AlLa2O4 (I4/mmm) | r²SCAN | bulk elastic modulus: 176 GPa
Ni21Pt5Ta5Te10 (I4) | r²SCAN | bulk elastic modulus: 69 GPa
CdCs2O4Sn (I-4) | r²SCAN | bulk elastic modulus: 46 GPa
HfMo2O8 (P213) | r²SCAN | bulk elastic modulus: 90 GPa